First-principles data

DFT (PBEsol) predicts that Zr5TiO6 (space group P-6) (remark: doubtful: it includes the strain energy of another functional's geometry) has a mixing energy relative to TiO and ZrO in the P$\bar{6}$2m structure of 20.48 meV atom⁻¹.